Task: estimate the DFT-r2SCAN result for an O atom (bonded to 2 Ga; to 3 Ga without the defect; 2.88 Å from the defect) at an O vacancy holding one H (charge -1; as H on metal; the missing O was bonded to 3 Ga; nearest metals Ga at 1.6 Å, Ga at 1.9 Å, Ga at 2.4 Å, Ga at 3.2 Å and Ga at 3.5 Å) in amorphous Ga2O3 (remark: not checked against measurements; a learned potential made the glass; metals trap two of the electrons, and in HSE06 such forms are almost never as stable as charge +1; without the cell's charged background, about 0.2 eV higher per unit of positive charge; with the core hole its sign may differ).
Answer: initial-state O 1s core-level binding energy shift relative to the O average in the defect-free film -0.45 eV and initial-state O 1s core-level binding energy shift relative to the same atom in the defect-free structure -0.41 eV

Task: estimate the DFT-r2SCAN result for an O atom (bonded to 2 In, 1 Ga and 1 Zn; 2.56 Å from the defect) at interstitial H (charge +1; as a hydroxyl; nearest metals In at 2.5 Å, In at 2.5 Å, Zn at 2.6 Å, In at 2.7 Å and In at 2.7 Å) in amorphous InGaZnO4 of low density (4.75 g/cm³) (remark: not checked against measurements; a learned potential made the glass; without the cell's charged background, about 0.2 eV higher per unit of positive charge; with the core hole its sign may differ).
Answer: initial-state O 1s core-level binding energy shift relative to the O average in the defect-free film 0.59 eV and initial-state O 1s core-level binding energy shift relative to the same atom in the defect-free structure 0.10 eV

Q: What does DFT-r2SCAN give for an O atom (bonded to 4 In; 3.83 Å from the defect) at an O vacancy holding two H (charge 0; as two H on metals; the missing O was bonded to 3 In and 1 Zn; nearest metals Zn at 2.1 Å, In at 2.2 Å, In at 2.3 Å, In at 2.5 Å and Zn at 3.1 Å) in amorphous In-Ga-Zn oxide (In:Ga:Zn = 4:2:3) (remark: not checked against measurements; a learned potential made the glass; with the core hole its sign may differ)?
A: The initial-state O 1s core-level binding energy shift relative to the O average in the defect-free film is -0.01 eV and the initial-state O 1s core-level binding energy shift relative to the same atom in the defect-free structure is 0.16 eV.

Task: estimate the DFT-r2SCAN result for an O atom (bonded to 4 Zn; 2.96 Å from the defect) at an O vacancy holding two H (charge 0; as two H on metals; the missing O was bonded to 1 In and 3 Zn; nearest metals Zn at 2.0 Å, Zn at 2.1 Å, In at 2.4 Å, Zn at 2.6 Å and Zn at 2.6 Å) in amorphous InZnO_x (In/Zn = 1/5) (remark: not checked against measurements; a learned potential made the glass; with the core hole its sign may differ).
Answer: initial-state O 1s core-level binding energy shift relative to the O average in the defect-free film -0.17 eV and initial-state O 1s core-level binding energy shift relative to the same atom in the defect-free structure 0.09 eV

Q: What does DFT-r2SCAN give for an O atom (bonded to 2 In and 2 Zn; 3.24 Å from the defect) at an O vacancy (charge 0; the missing O was bonded to 2 In and 1 Zn; nearest metals In at 1.4 Å, In at 2.1 Å, Zn at 2.2 Å, In at 3.2 Å and Zn at 3.3 Å) in amorphous multicomponent oxide with In, Ga and Zn cations in a mole ratio of 5:1:3 (remark: not checked against measurements; a learned potential made the glass; with the core hole its sign may differ)?
A: The initial-state O 1s core-level binding energy shift relative to the O average in the defect-free film is -0.42 eV and the initial-state O 1s core-level binding energy shift relative to the same atom in the defect-free structure is -0.01 eV.

Task: estimate the DFT-r2SCAN result for an O atom (bonded to 1 In and 3 Zn; 3.48 Å from the defect) at interstitial H (charge -1; as a hydroxyl; nearest metals Zn at 2.5 Å, Zn at 2.6 Å, Zn at 2.7 Å, In at 2.8 Å and Zn at 3.0 Å) in amorphous InZnO_x (In/Zn = 1/1) (remark: not checked against measurements; a learned potential made the glass; it may ionize in a larger cell; metals trap two of the electrons, and in HSE06 such forms are almost never as stable as charge +1; includes a lasting rearrangement of the glass; without the cell's charged background, about 0.2 eV higher per unit of positive charge; with the core hole its sign may differ).
Answer: initial-state O 1s core-level binding energy shift relative to the O average in the defect-free film -0.45 eV and initial-state O 1s core-level binding energy shift relative to the same atom in the defect-free structure -0.03 eV

Task: estimate the DFT-r2SCAN result for an O atom (bonded to 3 In and 1 Zn; 3.32 Å from the defect) at interstitial H (charge -1; as H on metal; nearest metals Zn at 1.7 Å, Zn at 1.8 Å, In at 2.6 Å, In at 2.9 Å and Ga at 3.0 Å) in amorphous multicomponent oxide with In, Ga and Zn cations in a mole ratio of 5:1:6 (remark: not checked against measurements; a learned potential made the glass; usually not the lowest form at this charge; without the cell's charged background, about 0.2 eV higher per unit of positive charge; with the core hole its sign may differ).
Answer: initial-state O 1s core-level binding energy shift relative to the O average in the defect-free film 0.56 eV and initial-state O 1s core-level binding energy shift relative to the same atom in the defect-free structure 0.16 eV

Task: estimate the DFT-r2SCAN result for an O atom (bonded to 2 In, 1 Ga and 1 Zn; 3.47 Å from the defect) at an O vacancy (charge 0; the missing O was bonded to 2 In and 2 Zn; nearest metals Zn at 1.6 Å, In at 1.9 Å, In at 2.2 Å, Zn at 2.4 Å and In at 3.5 Å) in amorphous In-Ga-Zn oxide (In:Ga:Zn = 2:1:1) (remark: not checked against measurements; a learned potential made the glass; with the core hole its sign may differ).
Answer: initial-state O 1s core-level binding energy shift relative to the O average in the defect-free film 0.62 eV and initial-state O 1s core-level binding energy shift relative to the same atom in the defect-free structure 0.23 eV

Q: What does DFT-r2SCAN give for an O atom (bonded to 3 In and 1 Zn; 2.96 Å from the defect) at an O vacancy holding one H (charge -1; as H on metal; the missing O was bonded to 3 In and 1 Zn; nearest metals Ga at 1.7 Å, In at 1.7 Å, In at 2.5 Å, In at 2.9 Å and Zn at 3.2 Å) in amorphous multicomponent oxide with In, Ga and Zn cations in a mole ratio of 4:1:1 (remark: not checked against measurements; a learned potential made the glass; metals trap two of the electrons, and in HSE06 such forms are almost never as stable as charge +1; without the cell's charged background, about 0.2 eV higher per unit of positive charge; with the core hole its sign may differ)?
A: The initial-state O 1s core-level binding energy shift relative to the O average in the defect-free film is -0.11 eV and the initial-state O 1s core-level binding energy shift relative to the same atom in the defect-free structure is 0.04 eV.

Task: estimate the DFT-r2SCAN result for an O atom (bonded to 2 In and 2 Zn; 3.42 Å from the defect) at an O vacancy holding two H (charge +2; as one H on metal and a hydroxyl; the missing O was bonded to 1 In, 1 Ga and 2 Zn; nearest metals Zn at 1.7 Å, Ga at 2.0 Å, Zn at 2.1 Å, In at 3.0 Å and Ga at 3.4 Å) in amorphous In-Ga-Zn oxide (In:Ga:Zn = 3:1:2) (remark: not checked against measurements; a learned potential made the glass; includes a lasting rearrangement of the glass; without the cell's charged background, about 0.2 eV higher per unit of positive charge; with the core hole its sign may differ).
Answer: initial-state O 1s core-level binding energy shift relative to the O average in the defect-free film 0.08 eV and initial-state O 1s core-level binding energy shift relative to the same atom in the defect-free structure 0.17 eV

Q: What does DFT-r2SCAN give for an O atom (neighbours Ga at 1.92 Å (which has 4 O), In at 2.12 Å (5 O), In at 2.15 Å (5 O); 2.53 Å from the defect) at an O vacancy (charge 0; the missing O was bonded to 3 Ga; nearest metals Ga at 1.5 Å, Ga at 1.7 Å, Ga at 2.5 Å, In at 3.0 Å and Ga at 3.3 Å) in amorphous InGaO_x (In/Ga = 1/1) (remark: not checked against measurements; a learned potential made the glass; with the core hole its sign may differ)?
A: The initial-state O 1s core-level binding energy shift relative to the O average in the defect-free film is -0.07 eV and the initial-state O 1s core-level binding energy shift relative to the same atom in the defect-free structure is 0.54 eV.

Task: estimate the DFT-r2SCAN result for an O atom (bonded to 1 In and 2 Ga; 2.62 Å from the defect) at an O vacancy holding two H (charge +2; as one H on metal and a hydroxyl; the missing O was bonded to 1 In and 3 Ga; nearest metals Ga at 1.9 Å, Ga at 2.2 Å, Ga at 2.3 Å, In at 2.5 Å and Ga at 3.6 Å) in amorphous InGaO_x (In/Ga = 1/5) (remark: not checked against measurements; a learned potential made the glass; without the cell's charged background, about 0.2 eV higher per unit of positive charge; with the core hole its sign may differ).
Answer: initial-state O 1s core-level binding energy shift relative to the O average in the defect-free film 0.34 eV and initial-state O 1s core-level binding energy shift relative to the same atom in the defect-free structure 0.41 eV

Q: What does DFT-r2SCAN give for an O atom (bonded to 1 In and 3 Zn; 3.50 Å from the defect) at an O vacancy (charge 0; the missing O was bonded to 4 Zn; nearest metals Zn at 1.7 Å, Zn at 1.8 Å, Zn at 2.0 Å, Zn at 2.1 Å and Zn at 2.8 Å) in amorphous In-Ga-Zn oxide (In:Ga:Zn = 1:1:4) (remark: not checked against measurements; a learned potential made the glass; with the core hole its sign may differ)?
A: The initial-state O 1s core-level binding energy shift relative to the O average in the defect-free film is 0.16 eV and the initial-state O 1s core-level binding energy shift relative to the same atom in the defect-free structure is 0.05 eV.

Task: estimate the DFT-r2SCAN result for an O atom (bonded to 3 In and 1 Ga; 2.90 Å from the defect) at interstitial H (charge -1; as a hydroxyl; nearest metals Ga at 2.3 Å, In at 2.5 Å, In at 2.5 Å, In at 2.8 Å and Ga at 2.9 Å) in amorphous In-Ga-Zn oxide (In:Ga:Zn = 3:1:1) (remark: not checked against measurements; a learned potential made the glass; it may ionize in a larger cell; metals trap two of the electrons, and in HSE06 such forms are almost never as stable as charge +1; includes a lasting rearrangement of the glass; without the cell's charged background, about 0.2 eV higher per unit of positive charge; with the core hole its sign may differ).
Answer: initial-state O 1s core-level binding energy shift relative to the O average in the defect-free film -0.29 eV and initial-state O 1s core-level binding energy shift relative to the same atom in the defect-free structure -0.47 eV

Q: What does DFT-r2SCAN give for an O atom (bonded to 4 In; 3.29 Å from the defect) at an O vacancy holding two H (charge +2; as one H on metal and a hydroxyl; the missing O was bonded to 4 In; nearest metals In at 2.1 Å, In at 2.2 Å, In at 2.3 Å, In at 2.6 Å and In at 3.6 Å) in amorphous InGaO_x (In/Ga = 2/1) (remark: not checked against measurements; a learned potential made the glass; without the cell's charged background, about 0.2 eV higher per unit of positive charge; with the core hole its sign may differ)?
A: The initial-state O 1s core-level binding energy shift relative to the O average in the defect-free film is 0.07 eV and the initial-state O 1s core-level binding energy shift relative to the same atom in the defect-free structure is 0.29 eV.

Task: estimate the DFT-r2SCAN result for an O atom (bonded to 3 Ga and 1 Zn; 2.59 Å from the defect) at an O vacancy holding one H (charge -1; as H on metal; the missing O was bonded to 3 Ga; nearest metals Ga at 1.5 Å, Ga at 1.7 Å, Ga at 2.1 Å, Ga at 3.2 Å and Ga at 3.4 Å) in amorphous GaZnO_x (Ga/Zn = 5/1) (remark: not checked against measurements; a learned potential made the glass; metals trap two of the electrons, and in HSE06 such forms are almost never as stable as charge +1; without the cell's charged background, about 0.2 eV higher per unit of positive charge; with the core hole its sign may differ).
Answer: initial-state O 1s core-level binding energy shift relative to the O average in the defect-free film 0.21 eV and initial-state O 1s core-level binding energy shift relative to the same atom in the defect-free structure -0.23 eV

Q: What does DFT-r2SCAN give for an O atom (bonded to 1 In and 3 Zn; 2.75 Å from the defect) at an O vacancy holding two H (charge 0; as two H on metals; the missing O was bonded to 1 In and 3 Zn; nearest metals Zn at 1.9 Å, Zn at 2.1 Å, Zn at 2.2 Å, In at 2.3 Å and Zn at 3.0 Å) in amorphous InZnO_x (In/Zn = 1/3) (remark: not checked against measurements; a learned potential made the glass; with the core hole its sign may differ)?
A: The initial-state O 1s core-level binding energy shift relative to the O average in the defect-free film is -0.17 eV and the initial-state O 1s core-level binding energy shift relative to the same atom in the defect-free structure is -0.18 eV.

Q: What does DFT-r2SCAN give for an O atom (neighbours Ga at 1.94 Å (which has 6 O), Ga at 1.97 Å (5 O), In at 2.06 Å (5 O); 2.81 Å from the defect) at an O vacancy (charge 0; the missing O was bonded to 2 In and 1 Ga; nearest metals In at 2.2 Å, In at 2.3 Å, Ga at 2.9 Å, In at 3.0 Å and Zn at 3.4 Å) in amorphous multicomponent oxide with In, Ga and Zn cations in a mole ratio of 2:3:1 (remark: not checked against measurements; a learned potential made the glass; it may ionize in a larger cell; with the core hole its sign may differ)?
A: The initial-state O 1s core-level binding energy shift relative to the O average in the defect-free film is -0.23 eV and the initial-state O 1s core-level binding energy shift relative to the same atom in the defect-free structure is 0.45 eV.

Task: estimate the DFT-r2SCAN result for an O atom (bonded to 1 In and 2 Zn; 3.07 Å from the defect) at an O vacancy holding one H (charge -1; as H on metal; the missing O was bonded to 3 In; nearest metals In at 2.1 Å, In at 2.1 Å, In at 2.2 Å, Ga at 3.3 Å and In at 3.3 Å) in amorphous multicomponent oxide with In, Ga and Zn cations in a mole ratio of 2:1:2 (remark: not checked against measurements; a learned potential made the glass; metals trap two of the electrons, and in HSE06 such forms are almost never as stable as charge +1; without the cell's charged background, about 0.2 eV higher per unit of positive charge; with the core hole its sign may differ).
Answer: initial-state O 1s core-level binding energy shift relative to the O average in the defect-free film -0.11 eV and initial-state O 1s core-level binding energy shift relative to the same atom in the defect-free structure 0.02 eV

Q: What does DFT-r2SCAN give for an O atom (bonded to 1 In and 3 Zn; 3.32 Å from the defect) at an O vacancy holding one H (charge +1; as H on metal; the missing O was bonded to 2 In, 1 Ga and 1 Zn; nearest metals Ga at 1.7 Å, In at 2.1 Å, In at 2.6 Å, Zn at 2.6 Å and Ga at 3.7 Å) in amorphous multicomponent oxide with In, Ga and Zn cations in a mole ratio of 1:3:2 (remark: not checked against measurements; a learned potential made the glass; without the cell's charged background, about 0.2 eV higher per unit of positive charge; with the core hole its sign may differ)?
A: The initial-state O 1s core-level binding energy shift relative to the O average in the defect-free film is -0.40 eV and the initial-state O 1s core-level binding energy shift relative to the same atom in the defect-free structure is 0.10 eV.

Q: What does DFT-r2SCAN give for an O atom (bonded to 4 In; 3.42 Å from the defect) at an O vacancy holding one H (charge -1; as H on metal; the missing O was bonded to 3 In; nearest metals In at 2.1 Å, In at 2.2 Å, In at 2.4 Å, Ga at 2.9 Å and In at 3.5 Å) in amorphous multicomponent oxide with In, Ga and Zn cations in a mole ratio of 10:1:1 (remark: not checked against measurements; a learned potential made the glass; it may ionize in a larger cell; metals trap two of the electrons, and in HSE06 such forms are almost never as stable as charge +1; includes a lasting rearrangement of the glass; without the cell's charged background, about 0.2 eV higher per unit of positive charge; with the core hole its sign may differ)?
A: The initial-state O 1s core-level binding energy shift relative to the O average in the defect-free film is -0.20 eV and the initial-state O 1s core-level binding energy shift relative to the same atom in the defect-free structure is 0.09 eV.

Task: estimate the DFT-r2SCAN result for an O atom (bonded to 2 In and 1 Ga; 3.37 Å from the defect) at interstitial H (charge +1; as a hydroxyl; nearest metals In at 2.4 Å, In at 2.6 Å, Ga at 2.7 Å, In at 3.1 Å and In at 3.3 Å) in amorphous multicomponent oxide with In, Ga and Zn cations in a mole ratio of 2:2:1 (remark: not checked against measurements; a learned potential made the glass; includes a lasting rearrangement of the glass; without the cell's charged background, about 0.2 eV higher per unit of positive charge; with the core hole its sign may differ).
Answer: initial-state O 1s core-level binding energy shift relative to the O average in the defect-free film 0.10 eV and initial-state O 1s core-level binding energy shift relative to the same atom in the defect-free structure 0.10 eV

Task: estimate the DFT-r2SCAN result for an O atom (bonded to 4 In; 2.95 Å from the defect) at interstitial H (charge -1; as H on metal; nearest metals In at 1.8 Å, In at 2.1 Å, In at 3.1 Å, In at 3.5 Å and In at 3.7 Å) in amorphous InGaO_x (In/Ga = 3/1) (remark: not checked against measurements; a learned potential made the glass; usually not the lowest form at this charge; without the cell's charged background, about 0.2 eV higher per unit of positive charge; with the core hole its sign may differ).
Answer: initial-state O 1s core-level binding energy shift relative to the O average in the defect-free film -0.29 eV and initial-state O 1s core-level binding energy shift relative to the same atom in the defect-free structure -0.22 eV

Q: What does DFT-r2SCAN give for an O atom (bonded to 4 In; 3.55 Å from the defect) at interstitial H (charge -1; as a hydroxyl; nearest metals In at 2.5 Å, In at 2.8 Å, In at 2.8 Å, In at 3.1 Å and In at 3.4 Å) in amorphous InZnO_x (In/Zn = 2/1) (remark: not checked against measurements; a learned potential made the glass; metals trap two of the electrons, and in HSE06 such forms are almost never as stable as charge +1; includes a lasting rearrangement of the glass; without the cell's charged background, about 0.2 eV higher per unit of positive charge; with the core hole its sign may differ)?
A: The initial-state O 1s core-level binding energy shift relative to the O average in the defect-free film is -0.30 eV and the initial-state O 1s core-level binding energy shift relative to the same atom in the defect-free structure is -0.19 eV.